First-principles data

a-SiO₂ with a surface OH coverage of 4.1 per nm², reaction Ru(chd)(CO)3 → Ru(chd)(CO)2* + CO (Ru(chd)(CO)3 = tricarbonyl(1,3-cyclohexadiene)ruthenium) at a full inhibitor layer of acetic acid (bound by AcOH + OH* → C2H3O2* + H2O; 3.4 per nm²), less one molecule per cell,, 1.45 nm² cell, gas at 10 Pa by transition-state theory on r2SCAN+rVV10 (remark: not checked against measurements; one patch of a glass that a learned potential made; the slab has a lower form; with estimated vibrations) => log10(net TOF / s⁻¹) at 150 °C, without competing reactions -11.9, log10(net TOF / s⁻¹) at 250 °C, without competing reactions -9.6, log10(net TOF / s⁻¹) at 350 °C, without competing reactions -8.1